First-principles data

We ran BLYP on Zr2CoNiGe2 (No. 115) (remark: doubtful: it includes the strain energy of another functional's geometry) and found that its energy relative to the composition-weighted average of ZrCoGe and ZrNiGe in their P4/nmm forms is 10.70 meV per atom.